Computed values

| formula | system | theory | remark | ΔE$_{ads}$ relative to the clean surface (positive = weaker adsorption) [eV] |
|---|---|---|---|---|
| HCHO adsorbed on Ru(0001) precovered with 2.5 acac per nm² | 1.59 nm² cell, acac: acetylacetonate | RPBE//rev-vdW-DF2 | the same calculation in rev-vdW-DF2 missed its lab check on clean surfaces; the clean surface's cell may differ in width | 0.40 |